{"compound": "NbIrIn", "space_group": "P-62m, hexagonal", "method": "LDA", "density of states within about 0.2 eV of the Fermi energy [states/eV per atom]": 0.446}